Formula  Space group  Functional  Average distance between Ge and its 4 nearest neighbours [Å]
MgGeO3  C2/m, #12  DFT-PBEsol  1.780